crystal & symmetry & theory & direct absorption onset at α = 1 μm⁻¹ [eV] & calculated blueshift of the absorption onset from the bandgap [eV] & direct absorption onset at α = 10 μm⁻¹ [eV] & direct absorption coefficient at 589 nm [per μm] & ideal PCE at 0.5 μm absorber thickness (direct transitions only) [%] \\
\hline
O11Si4V2 & P-1 & r²SCAN+U shifted to the HSE06 gap & 3.33 & 0.01 & 5.33 & 0.00 & 0.9 \\